Relaxed structures from a DFT study of the reaction N-SiH2(NH2)* + NH3 → N-SiH(NH2)2* + H2 (co-reactant's ligand exchange; following N-H* + SiH2(NEt2)2 → N-SiH2(NEt2)* + HNEt2 and then N-SiH2(NEt2)* + NH3 → N-SiH2(NH2)* + HNEt2; the grafted Si is bonded to one NH of the surface) on β-Si3N4(0001) with 6.0 NH2 and 6.0 NH per nm²

They can include metastable forms, forms that only their symmetry keeps from distorting, and reference structures, such as a clean host or a free molecule. Many lattices were held, and may come from another functional. Learned potentials proposed many of the starting structures, and made any amorphous part.

A slab (51 H, 71 N and 46 Si atoms), relaxed in r2SCAN+rVV10 with the first 60 atoms held:
168
Lattice="13.1581 0 0 -6.5791 11.3953 0 0 0 25" pbc="T T F"
H 10.907 0.976 6
H 6.859 1.361 6
H 1.971 1.461 6
H 4.328 4.775 6
H 0.28 5.159 6
H 8.55 5.26 6
H -2.251 8.573 6
H 6.859 8.958 6
H 1.971 9.058 6
H 4.546 1.866 6.36
H -0.657 2.727 6.36
H 9.268 3.005 6.359
H -2.033 5.664 6.36
H 5.922 6.525 6.36
H 2.69 6.803 6.359
H 4.546 9.463 6.36
H -0.657 10.323 6.36
H -3.89 10.602 6.359
N 8.772 0 7.197
Si 10.487 0.212 7.197
Si 7.731 1.378 7.197
Si 1.52 2.207 7.197
N -0.203 2.392 7.197
N 4.609 2.426 7.197
N 8.752 2.779 7.197
N 2.193 3.798 7.197
Si 3.908 4.011 7.197
Si 1.152 5.177 7.197
Si 8.099 6.006 7.197
N -1.97 6.225 7.197
N 6.376 6.19 7.197
N 2.173 6.577 7.197
N -4.386 7.597 7.197
Si -2.672 7.809 7.197
Si 7.731 8.975 7.197
Si 1.52 9.804 7.197
N -0.203 9.989 7.197
N 4.609 10.023 7.197
N -4.406 10.375 7.197
N 4.386 0 8.649
N 10.985 1.02 8.649
N 1.97 1.372 8.649
N 6.782 1.406 8.649
Si 5.059 1.591 8.649
Si -1.152 2.42 8.649
Si 9.251 3.586 8.649
N -2.193 3.798 8.649
N 4.406 4.818 8.649
N 0.203 5.205 8.649
N 8.549 5.171 8.649
Si -1.52 5.39 8.649
Si 5.427 6.218 8.649
Si 2.672 7.384 8.649
N 4.386 7.597 8.649
N -2.173 8.617 8.649
N 1.97 8.969 8.649
N 6.782 9.003 8.649
Si 5.059 9.188 8.649
Si -1.152 10.017 8.649
Si -3.908 11.183 8.649
Si 10.492 0.2 10.102
Si 7.737 1.384 10.102
Si 1.504 2.208 10.103
N -0.221 2.393 10.097
N 4.617 2.413 10.095
N 8.759 2.79 10.094
N 2.193 3.798 10.133
Si 3.914 3.997 10.102
Si 1.159 5.189 10.101
Si 8.087 6.012 10.099
N -1.962 6.212 10.095
N 6.362 6.189 10.093
N 2.183 6.589 10.093
N -4.384 7.6 10.129
Si -2.663 7.799 10.103
Si 7.739 8.989 10.101
Si 1.505 9.801 10.105
N -0.22 9.989 10.093
N 4.62 10.01 10.095
N -4.401 10.392 10.095
N 2.194 11.391 10.126
Si 9.244 3.607 11.546
N 4.381 0.005 11.641
N 10.989 1.001 11.557
N 1.946 1.376 11.559
N 6.796 1.416 11.554
Si 5.08 1.589 11.558
Si -1.165 2.406 11.559
N 4.414 4.798 11.556
N 0.217 5.221 11.557
N 8.541 5.185 11.551
Si -1.504 5.385 11.555
Si 5.418 6.203 11.553
Si 2.672 7.401 11.55
N 4.391 7.596 11.644
N -2.167 8.601 11.556
N 1.945 8.968 11.563
N 6.799 9.014 11.557
Si 5.079 9.183 11.553
Si -1.167 10.012 11.553
Si -3.914 11.201 11.557
N 10.963 3.799 11.652
N -0.158 2.433 12.942
N 4.582 2.454 12.946
N 8.717 2.743 12.924
N 6.425 6.215 12.935
N -2.017 6.251 12.935
N 2.206 6.505 12.933
N -0.166 10.038 12.929
N 4.571 10.05 12.934
N -4.401 10.32 12.939
Si 10.468 0.218 13.022
Si 7.714 1.361 13.028
Si 1.538 2.209 13.023
Si 3.905 4.019 13.02
Si 1.15 5.158 13.016
Si 8.119 6.012 13.013
Si -2.674 7.828 13.022
Si 7.726 8.959 13.021
Si 1.525 9.818 13.025
N 8.77 0.005 13.147
N 2.199 3.796 13.181
N -4.38 7.597 13.187
H 4.181 1.821 13.64
H -0.481 3.13 13.616
H -2.403 5.616 13.632
H 2.996 6.394 13.574
H 6.085 6.892 13.619
H 4.202 9.421 13.645
H -3.639 10.271 13.618
H -0.513 10.704 13.62
H 9.327 2.935 13.708
H 1.891 7.916 14.188
N 2.092 1.372 14.428
N 4.333 4.942 14.419
N 0.149 5.112 14.426
N 8.647 5.171 14.44
N -2.225 8.724 14.426
N 1.979 8.913 14.414
N 6.723 8.89 14.431
H 1.787 0.415 14.546
N 10.996 0.923 14.512
N 6.783 1.269 14.465
H 11.953 1.261 14.482
H -0.493 5.887 14.532
H 5.312 5.138 14.574
H -1.244 8.93 14.561
H 6.088 9.664 14.579
H 6.108 1.976 14.709
H 8.159 4.312 14.658
H 10.414 1.641 14.925
H 7.248 0.839 15.26
H 1.995 1.895 15.289
H 3.859 4.676 15.273
H 0.681 4.984 15.28
H 8.67 5.771 15.256
H -2.654 8.418 15.289
H 7.238 8.688 15.28
H 3.14 11.182 15.912
Si 1.903 9.165 16.1
H 3.735 7.662 16.374
N 2.324 10.808 16.394
H 5.799 11.234 16.639
N 2.817 7.856 16.752
H 0.572 9.01 16.755
H 6.28 11.012 17.166
H 2.311 11.126 17.354
H 2.788 7.656 17.741

A slab (51 H, 71 N and 46 Si atoms), relaxed in r2SCAN+rVV10 with the first 60 atoms held:
168
Lattice="13.1581 0 0 -6.5791 11.3953 0 0 0 25" pbc="T T F"
H 10.907 0.976 6
H 6.859 1.361 6
H 1.971 1.461 6
H 4.328 4.775 6
H 0.28 5.159 6
H 8.55 5.26 6
H -2.251 8.573 6
H 6.859 8.958 6
H 1.971 9.058 6
H 4.546 1.866 6.36
H -0.657 2.727 6.36
H 9.268 3.005 6.359
H -2.033 5.664 6.36
H 5.922 6.525 6.36
H 2.69 6.803 6.359
H 4.546 9.463 6.36
H -0.657 10.323 6.36
H -3.89 10.602 6.359
N 8.772 0 7.197
Si 10.487 0.212 7.197
Si 7.731 1.378 7.197
Si 1.52 2.207 7.197
N -0.203 2.392 7.197
N 4.609 2.426 7.197
N 8.752 2.779 7.197
N 2.193 3.798 7.197
Si 3.908 4.011 7.197
Si 1.152 5.177 7.197
Si 8.099 6.006 7.197
N -1.97 6.225 7.197
N 6.376 6.19 7.197
N 2.173 6.577 7.197
N -4.386 7.597 7.197
Si -2.672 7.809 7.197
Si 7.731 8.975 7.197
Si 1.52 9.804 7.197
N -0.203 9.989 7.197
N 4.609 10.023 7.197
N -4.406 10.375 7.197
N 4.386 0 8.649
N 10.985 1.02 8.649
N 1.97 1.372 8.649
N 6.782 1.406 8.649
Si 5.059 1.591 8.649
Si -1.152 2.42 8.649
Si 9.251 3.586 8.649
N -2.193 3.798 8.649
N 4.406 4.818 8.649
N 0.203 5.205 8.649
N 8.549 5.171 8.649
Si -1.52 5.39 8.649
Si 5.427 6.218 8.649
Si 2.672 7.384 8.649
N 4.386 7.597 8.649
N -2.173 8.617 8.649
N 1.97 8.969 8.649
N 6.782 9.003 8.649
Si 5.059 9.188 8.649
Si -1.152 10.017 8.649
Si -3.908 11.183 8.649
Si 10.492 0.2 10.101
Si 7.739 1.388 10.1
Si 1.505 2.208 10.102
N -0.219 2.39 10.094
N 4.617 2.414 10.095
N 8.76 2.79 10.092
N 2.192 3.799 10.132
Si 3.913 3.998 10.101
Si 1.159 5.189 10.102
Si 8.085 6.006 10.102
N -1.962 6.212 10.094
N 6.36 6.191 10.095
N 2.181 6.592 10.095
N -4.386 7.597 10.132
Si -2.665 7.797 10.101
Si 7.738 8.987 10.102
Si 1.505 9.802 10.105
N -0.22 9.988 10.095
N 4.617 10.009 10.096
N -4.399 10.39 10.096
N 2.193 11.392 10.129
N 4.384 0.004 11.646
N 10.991 0.999 11.555
N 1.951 1.377 11.557
N 6.797 1.418 11.552
Si 5.08 1.59 11.556
Si -1.162 2.403 11.556
Si 9.246 3.599 11.553
N 10.966 3.794 11.642
N 4.408 4.803 11.554
N 0.215 5.22 11.556
N 8.53 5.173 11.554
Si -1.505 5.379 11.552
Si 5.415 6.207 11.555
Si 2.667 7.401 11.557
N -2.169 8.601 11.556
N 1.941 8.97 11.566
N 6.796 9.018 11.557
Si 5.076 9.185 11.556
Si -1.167 10.011 11.553
Si -3.913 11.201 11.556
N 4.386 7.599 11.65
N -0.156 2.418 12.937
N 4.575 2.46 12.936
N 8.753 2.727 12.934
N -2.026 6.24 12.93
N 6.421 6.218 12.936
N 2.187 6.513 12.94
N -0.169 10.03 12.937
N 4.563 10.054 12.937
N -4.402 10.32 12.938
Si 10.472 0.232 13.02
Si 7.723 1.366 13.018
Si 1.538 2.208 13.02
Si 3.9 4.024 13.018
Si 1.143 5.156 13.018
Si 8.115 6.003 13.017
Si -2.685 7.813 13.009
Si 7.724 8.959 13.021
Si 1.524 9.815 13.029
N 8.769 -0.001 13.17
N 2.195 3.797 13.182
N 8.77 7.594 13.181
H 4.196 1.828 13.641
H 9.511 2.672 13.617
H -0.499 3.091 13.624
H -2.451 5.606 13.61
H 2.971 6.417 13.591
H 6.083 6.899 13.617
H 4.207 9.417 13.646
H -3.655 10.292 13.631
H -0.512 10.702 13.623
H 1.804 7.941 14.325
N 10.895 1.144 14.422
N 6.745 1.31 14.438
N 2.101 1.378 14.429
N 4.333 4.937 14.42
N 0.14 5.095 14.421
N 8.679 5.175 14.425
N -2.21 8.672 14.442
N 1.957 8.942 14.449
N 6.724 8.889 14.43
H -0.535 5.839 14.535
H -1.213 8.845 14.516
H 1.774 0.432 14.571
H 11.875 1.341 14.575
H 8.388 4.215 14.553
H 5.311 5.151 14.561
H 6.079 9.65 14.594
H 6.203 2.136 14.652
H 7.246 0.939 15.245
H 10.442 0.823 15.268
H 2.033 1.921 15.28
H 3.884 4.645 15.278
H 0.641 4.921 15.283
H 8.605 5.703 15.284
H -2.537 8.196 15.277
H 7.215 8.638 15.278
H 5.115 0.381 15.766
H -2.267 10.381 15.848
Si 2.361 9.421 16.038
H 3.737 9.991 16.154
N -1.746 11.047 16.419
N 1.35 10.679 16.632
H 0.336 10.562 16.692
H 2.348 8.155 16.83
H 4.175 0.071 17.067
H 1.681 11.183 17.444

A slab (51 H, 71 N and 46 Si atoms), relaxed in r2SCAN+rVV10 with the first 60 atoms held:
168
Lattice="13.1581 0 0 -6.5791 11.3953 0 0 0 25" pbc="T T F"
H 10.907 0.976 6
H 6.859 1.361 6
H 1.971 1.461 6
H 4.328 4.775 6
H 0.28 5.159 6
H 8.55 5.26 6
H -2.251 8.573 6
H 6.859 8.958 6
H 1.971 9.058 6
H 4.546 1.866 6.36
H -0.657 2.727 6.36
H 9.268 3.005 6.359
H -2.033 5.664 6.36
H 5.922 6.525 6.36
H 2.69 6.803 6.359
H 4.546 9.463 6.36
H -0.657 10.323 6.36
H -3.89 10.602 6.359
N 8.772 0 7.197
Si 10.487 0.212 7.197
Si 7.731 1.378 7.197
Si 1.52 2.207 7.197
N -0.203 2.392 7.197
N 4.609 2.426 7.197
N 8.752 2.779 7.197
N 2.193 3.798 7.197
Si 3.908 4.011 7.197
Si 1.152 5.177 7.197
Si 8.099 6.006 7.197
N -1.97 6.225 7.197
N 6.376 6.19 7.197
N 2.173 6.577 7.197
N -4.386 7.597 7.197
Si -2.672 7.809 7.197
Si 7.731 8.975 7.197
Si 1.52 9.804 7.197
N -0.203 9.989 7.197
N 4.609 10.023 7.197
N -4.406 10.375 7.197
N 4.386 0 8.649
N 10.985 1.02 8.649
N 1.97 1.372 8.649
N 6.782 1.406 8.649
Si 5.059 1.591 8.649
Si -1.152 2.42 8.649
Si 9.251 3.586 8.649
N -2.193 3.798 8.649
N 4.406 4.818 8.649
N 0.203 5.205 8.649
N 8.549 5.171 8.649
Si -1.52 5.39 8.649
Si 5.427 6.218 8.649
Si 2.672 7.384 8.649
N 4.386 7.597 8.649
N -2.173 8.617 8.649
N 1.97 8.969 8.649
N 6.782 9.003 8.649
Si 5.059 9.188 8.649
Si -1.152 10.017 8.649
Si -3.908 11.183 8.649
N 8.772 -0.001 10.134
Si 10.492 0.201 10.102
Si 7.737 1.391 10.105
Si 1.505 2.208 10.101
N -0.219 2.392 10.094
N 4.618 2.412 10.096
N 8.759 2.792 10.093
N 2.194 3.799 10.132
Si 3.915 3.997 10.102
Si 1.159 5.189 10.102
Si 8.085 6.006 10.102
N -1.962 6.212 10.094
N 6.36 6.19 10.094
N 2.182 6.591 10.095
N -4.387 7.597 10.131
Si -2.666 7.797 10.101
Si 7.738 8.987 10.102
Si 1.507 9.804 10.103
N -0.219 9.989 10.093
N 4.617 10.01 10.095
N -4.4 10.39 10.094
Si -1.168 10.007 11.547
N 4.383 0.001 11.645
N 10.991 1.001 11.555
N 1.95 1.376 11.555
N 6.797 1.421 11.56
Si 5.079 1.586 11.558
Si -1.165 2.408 11.555
Si 9.245 3.6 11.555
N -2.194 3.798 11.646
N 4.415 4.798 11.556
N 0.215 5.221 11.556
N 8.533 5.176 11.555
Si -1.506 5.385 11.555
Si 5.418 6.206 11.556
Si 2.669 7.401 11.555
N 4.388 7.597 11.65
N -2.171 8.601 11.554
N 1.948 8.971 11.56
N 6.796 9.017 11.557
Si 5.076 9.185 11.556
Si -3.914 11.199 11.555
N -0.157 2.425 12.935
N 4.554 2.444 12.942
N 8.75 2.724 12.932
N 6.425 6.22 12.937
N -2.018 6.251 12.936
N 2.19 6.511 12.937
N -0.16 10.02 12.923
N 4.563 10.054 12.936
N -4.405 10.323 12.938
Si 10.476 0.234 13.023
Si 7.723 1.363 13.036
Si 1.535 2.21 13.016
Si 3.9 4.022 13.018
Si 1.145 5.157 13.016
Si 8.12 6.008 13.019
Si -2.68 7.825 13.017
Si 7.723 8.961 13.021
Si 1.531 9.809 13.025
N 2.195 3.797 13.182
N -4.385 7.599 13.185
N 2.195 11.391 13.19
H 4.087 1.813 13.597
H 9.501 2.69 13.623
H -0.498 3.101 13.62
H -2.44 5.618 13.617
H 2.971 6.421 13.591
H 6.084 6.897 13.62
H 4.204 9.416 13.643
H -3.647 10.28 13.621
H -0.543 10.633 13.638
H 1.799 7.933 14.338
N 10.923 1.149 14.419
N 2.103 1.376 14.421
N 4.336 4.936 14.418
N 0.143 5.098 14.423
N 8.682 5.175 14.426
N -2.226 8.721 14.427
N 1.965 8.932 14.442
N 6.721 8.891 14.428
H 11.911 1.335 14.534
N 6.809 1.376 14.483
H 5.944 1.89 14.545
H -0.527 5.846 14.539
H 1.784 0.425 14.553
H 8.352 4.229 14.57
H 5.319 5.132 14.554
H -1.236 8.875 14.574
H 6.077 9.653 14.591
H 6.916 0.622 15.154
H 10.514 0.797 15.277
H 2.032 1.912 15.277
H 3.902 4.62 15.276
H 0.649 4.923 15.282
H 8.622 5.715 15.28
H -2.67 8.395 15.276
H 7.21 8.638 15.277
H 8.201 2.226 15.956
Si 2.343 9.49 16.014
H 3.681 10.14 16.039
H 9.729 2.657 16.334
N 1.273 10.68 16.649
N 8.879 2.261 16.722
H 8.256 0.172 16.95
H 2.371 8.269 16.866
H 0.509 10.403 17.247
H 8.528 2.923 17.407

A slab (51 H, 71 N and 46 Si atoms), relaxed in r2SCAN+rVV10 with the first 60 atoms held:
168
Lattice="13.1581 0 0 -6.5791 11.3953 0 0 0 25" pbc="T T F"
H 10.907 0.976 6
H 6.859 1.361 6
H 1.971 1.461 6
H 4.328 4.775 6
H 0.28 5.159 6
H 8.55 5.26 6
H -2.251 8.573 6
H 6.859 8.958 6
H 1.971 9.058 6
H 4.546 1.866 6.36
H -0.657 2.727 6.36
H 9.268 3.005 6.359
H -2.033 5.664 6.36
H 5.922 6.525 6.36
H 2.69 6.803 6.359
H 4.546 9.463 6.36
H -0.657 10.323 6.36
H -3.89 10.602 6.359
N 8.772 0 7.197
Si 10.487 0.212 7.197
Si 7.731 1.378 7.197
Si 1.52 2.207 7.197
N -0.203 2.392 7.197
N 4.609 2.426 7.197
N 8.752 2.779 7.197
N 2.193 3.798 7.197
Si 3.908 4.011 7.197
Si 1.152 5.177 7.197
Si 8.099 6.006 7.197
N -1.97 6.225 7.197
N 6.376 6.19 7.197
N 2.173 6.577 7.197
N -4.386 7.597 7.197
Si -2.672 7.809 7.197
Si 7.731 8.975 7.197
Si 1.52 9.804 7.197
N -0.203 9.989 7.197
N 4.609 10.023 7.197
N -4.406 10.375 7.197
N 4.386 0 8.649
N 10.985 1.02 8.649
N 1.97 1.372 8.649
N 6.782 1.406 8.649
Si 5.059 1.591 8.649
Si -1.152 2.42 8.649
Si 9.251 3.586 8.649
N -2.193 3.798 8.649
N 4.406 4.818 8.649
N 0.203 5.205 8.649
N 8.549 5.171 8.649
Si -1.52 5.39 8.649
Si 5.427 6.218 8.649
Si 2.672 7.384 8.649
N 4.386 7.597 8.649
N -2.173 8.617 8.649
N 1.97 8.969 8.649
N 6.782 9.003 8.649
Si 5.059 9.188 8.649
Si -1.152 10.017 8.649
Si -3.908 11.183 8.649
Si 10.493 0.199 10.102
Si 7.739 1.389 10.1
Si 1.505 2.208 10.102
N -0.219 2.39 10.094
N 4.616 2.413 10.095
N 8.76 2.791 10.093
N 2.193 3.798 10.132
Si 3.914 3.998 10.101
Si 1.16 5.189 10.101
Si 8.085 6.006 10.101
N -1.961 6.213 10.093
N 6.36 6.19 10.094
N 2.182 6.591 10.094
N -4.386 7.597 10.131
Si -2.665 7.798 10.102
Si 7.738 8.988 10.102
Si 1.505 9.802 10.105
N -0.22 9.989 10.095
N 4.617 10.009 10.095
N -4.399 10.39 10.095
N 2.193 11.393 10.13
N 4.383 0.003 11.648
N 10.993 0.998 11.556
N 1.95 1.377 11.557
N 6.794 1.422 11.554
Si 5.075 1.589 11.556
Si -1.163 2.405 11.556
Si 9.249 3.602 11.552
N -2.191 3.796 11.639
N 4.412 4.799 11.555
N 0.217 5.22 11.556
N 8.531 5.173 11.554
Si -1.503 5.382 11.552
Si 5.417 6.205 11.555
Si 2.668 7.401 11.554
N 4.387 7.596 11.647
N -2.169 8.601 11.557
N 1.944 8.97 11.565
N 6.796 9.019 11.557
Si 5.076 9.184 11.557
Si -1.167 10.009 11.554
Si -3.914 11.2 11.556
N -0.158 2.423 12.938
N 4.57 2.453 12.942
N 8.761 2.726 12.933
N -2.02 6.242 12.93
N 6.424 6.218 12.935
N 2.193 6.512 12.937
N -0.166 10.028 12.935
N 4.556 10.047 12.938
N -4.403 10.32 12.939
Si 10.474 0.228 13.021
Si 7.729 1.368 13.01
Si 1.535 2.21 13.02
Si 3.899 4.023 13.019
Si 1.145 5.158 13.019
Si 8.118 6.005 13.018
Si -2.681 7.814 13.013
Si 7.724 8.958 13.02
Si 1.528 9.815 13.03
N 8.768 0.003 13.166
N 2.195 3.797 13.182
N -4.386 7.595 13.179
H 4.158 1.821 13.63
H 9.523 2.669 13.612
H -0.499 3.1 13.622
H -2.432 5.61 13.617
H 2.978 6.417 13.586
H 6.086 6.901 13.616
H 4.166 9.412 13.632
H -3.649 10.284 13.624
H -0.525 10.671 13.639
H 1.825 7.948 14.294
N 10.905 1.13 14.425
N 6.749 1.342 14.444
N 2.096 1.378 14.427
N 4.336 4.938 14.416
N 0.146 5.103 14.425
N 8.681 5.175 14.424
N -2.222 8.672 14.449
N 1.993 8.946 14.441
N 6.722 8.886 14.426
H -0.513 5.861 14.55
H 1.773 0.429 14.564
H 11.884 1.342 14.562
H 6.155 2.155 14.561
H 8.39 4.215 14.552
H 5.312 5.158 14.558
H -1.224 8.801 14.586
H 6.063 9.637 14.576
H 10.472 0.79 15.276
H 7.312 1.184 15.275
H 2.027 1.918 15.28
H 3.878 4.669 15.276
H 0.653 4.927 15.283
H 8.618 5.703 15.284
H -2.608 8.23 15.277
H 7.209 8.645 15.28
H 5.222 0.337 15.689
H -2.375 10.479 15.765
Si 2.003 9.404 16.094
H 2.435 10.833 16.113
N -1.803 11.091 16.345
H 3.003 8.591 16.837
H -0.259 9.8 16.822
H 4.147 0.245 16.92
N 0.52 9.14 16.907
H 0.564 8.769 17.845

A slab (51 H, 71 N and 46 Si atoms), relaxed in r2SCAN+rVV10 with the first 60 atoms held:
168
Lattice="13.1581 0 0 -6.5791 11.3953 0 0 0 25" pbc="T T F"
H 10.907 0.976 6
H 6.859 1.361 6
H 1.971 1.461 6
H 4.328 4.775 6
H 0.28 5.159 6
H 8.55 5.26 6
H -2.251 8.573 6
H 6.859 8.958 6
H 1.971 9.058 6
H 4.546 1.866 6.36
H -0.657 2.727 6.36
H 9.268 3.005 6.359
H -2.033 5.664 6.36
H 5.922 6.525 6.36
H 2.69 6.803 6.359
H 4.546 9.463 6.36
H -0.657 10.323 6.36
H -3.89 10.602 6.359
N 8.772 0 7.197
Si 10.487 0.212 7.197
Si 7.731 1.378 7.197
Si 1.52 2.207 7.197
N -0.203 2.392 7.197
N 4.609 2.426 7.197
N 8.752 2.779 7.197
N 2.193 3.798 7.197
Si 3.908 4.011 7.197
Si 1.152 5.177 7.197
Si 8.099 6.006 7.197
N -1.97 6.225 7.197
N 6.376 6.19 7.197
N 2.173 6.577 7.197
N -4.386 7.597 7.197
Si -2.672 7.809 7.197
Si 7.731 8.975 7.197
Si 1.52 9.804 7.197
N -0.203 9.989 7.197
N 4.609 10.023 7.197
N -4.406 10.375 7.197
N 4.386 0 8.649
N 10.985 1.02 8.649
N 1.97 1.372 8.649
N 6.782 1.406 8.649
Si 5.059 1.591 8.649
Si -1.152 2.42 8.649
Si 9.251 3.586 8.649
N -2.193 3.798 8.649
N 4.406 4.818 8.649
N 0.203 5.205 8.649
N 8.549 5.171 8.649
Si -1.52 5.39 8.649
Si 5.427 6.218 8.649
Si 2.672 7.384 8.649
N 4.386 7.597 8.649
N -2.173 8.617 8.649
N 1.97 8.969 8.649
N 6.782 9.003 8.649
Si 5.059 9.188 8.649
Si -1.152 10.017 8.649
Si -3.908 11.183 8.649
N 8.771 -0.001 10.134
Si 10.492 0.201 10.102
Si 7.737 1.391 10.105
Si 1.505 2.208 10.101
N -0.219 2.392 10.094
N 4.618 2.412 10.096
N 8.759 2.792 10.093
N 2.194 3.799 10.133
Si 3.915 3.997 10.102
Si 1.159 5.189 10.102
Si 8.085 6.006 10.102
N -1.962 6.212 10.094
N 6.36 6.19 10.094
N 2.182 6.591 10.094
N -4.387 7.597 10.132
Si -2.666 7.797 10.101
Si 7.738 8.987 10.102
Si 1.506 9.804 10.104
N -0.219 9.989 10.093
N 4.617 10.01 10.095
N -4.4 10.39 10.094
Si -1.168 10.007 11.548
N 4.383 0.001 11.645
N 10.991 1.001 11.555
N 1.949 1.376 11.555
N 6.798 1.422 11.561
Si 5.08 1.586 11.557
Si -1.165 2.408 11.555
Si 9.246 3.601 11.554
N -2.193 3.799 11.644
N 4.415 4.798 11.557
N 0.216 5.222 11.556
N 8.533 5.176 11.555
Si -1.505 5.385 11.555
Si 5.418 6.205 11.556
Si 2.67 7.401 11.555
N 4.388 7.597 11.648
N -2.171 8.6 11.554
N 1.948 8.971 11.561
N 6.796 9.017 11.557
Si 5.076 9.185 11.555
Si -3.914 11.199 11.555
N -0.157 2.427 12.934
N 4.553 2.442 12.941
N 8.754 2.724 12.93
N 6.425 6.22 12.936
N -2.018 6.25 12.936
N 2.192 6.511 12.937
N -0.16 10.02 12.925
N 4.561 10.053 12.935
N -4.404 10.322 12.938
Si 10.476 0.234 13.023
Si 7.724 1.365 13.036
Si 1.534 2.21 13.016
Si 3.9 4.02 13.018
Si 1.146 5.157 13.017
Si 8.119 6.007 13.019
Si -2.68 7.824 13.017
Si 7.723 8.96 13.021
Si 1.531 9.81 13.025
N 2.195 3.797 13.182
N -4.385 7.599 13.186
N 2.195 11.392 13.191
H 4.087 1.812 13.597
H 9.503 2.692 13.623
H -0.498 3.103 13.619
H -2.438 5.617 13.618
H 2.975 6.418 13.59
H 6.083 6.896 13.62
H 4.2 9.415 13.64
H -3.645 10.278 13.619
H -0.544 10.63 13.641
H 1.808 7.932 14.334
N 10.929 1.144 14.42
N 2.098 1.374 14.422
N 4.339 4.932 14.419
N 0.145 5.1 14.424
N 8.677 5.173 14.426
N -2.227 8.72 14.427
N 1.969 8.932 14.441
N 6.72 8.892 14.427
H 1.783 0.421 14.547
H 11.918 1.329 14.528
N 6.812 1.39 14.485
H 5.947 1.905 14.54
H -0.524 5.85 14.543
H 8.348 4.226 14.568
H 5.322 5.127 14.554
H -1.238 8.872 14.578
H 6.073 9.653 14.585
H 6.906 0.631 15.154
H 10.529 0.781 15.278
H 2.017 1.905 15.279
H 3.905 4.615 15.277
H 0.649 4.919 15.282
H 8.614 5.712 15.281
H -2.677 8.398 15.275
H 7.208 8.646 15.279
H 8.201 2.23 15.974
Si 2.334 9.488 16.016
H 3.669 10.144 16.056
H 9.74 2.631 16.341
N 1.253 10.671 16.644
N 8.884 2.252 16.736
H 2.365 8.263 16.864
H 8.233 0.159 16.959
H 0.479 10.391 17.228
H 8.551 2.923 17.42
